DFT results

| crystal | system | theory | remark | Bader charge of the reacting Li atom at the transition state [e] | Bader charge of the reacting F atom at the transition state [e] | Bader charge of the reacting Ti atom at the transition state [e] | Bader charge of the reacting Br atom at the transition state [e] |
|---|---|---|---|---|---|---|---|
| (100) surface of LiF | ligand transfer F* + TiBr4 → Br* + TiFBr3, which hands Br to a top Li atom (originally bonded to 5 F), simulation cell with a 1.18 nm² cross-section parallel to the surface | r2SCAN+rVV10 | the saddle covers only part of the step | 0.91 | -0.91 | 1.90 | -0.48 |